Simulation summary

When As1 B4 P3 [I4̄2m, no. 121] (uniaxial strain ε = -3% along [001]) is calculated with DFT (PBEsol), the V/N is 12 Å³/atom.

When Hf1 Si1 W1 [P6̄2m, no. 189] is calculated with DFT (r2SCAN), the V/N is 16 Å³/atom.

When Ti4CuAl [P4/mmm] (+1.5% biaxial strain in the (110) plane) is calculated with DFT (PBEsol), the V/N is 16 Å³/atom.

We ran r2SCAN+rVV10 on Hf1 Pt4 Se7 Te3 [P3m1, no. 156] and found that its V/N is 23 Å³/atom.

When Al1 Cu2 Nb1 [P4/mmm, no. 123] is calculated with DFT (PBEsol), the V/N is 14 Å³/atom.

When ordered Hf₀.₅Ti₀.₅S₂ [I4̄, no. 82] is calculated with DFT (PBEsol) (remark: doubtful), the V/N is 26 Å³/atom.

We ran hybrid DFT (HSE06) on C1 La2 N1 Ni4 Sb2 [C2/m, no. 12] (uniaxial strain ε = +1.5% along [010]) and found that its V/N is 16 Å³/atom.

We ran DFT (r2SCAN) on LaZrAgN [Cmcm] (+2% biaxial strain in the (100) plane) and found that its V/N is 20 Å³/atom.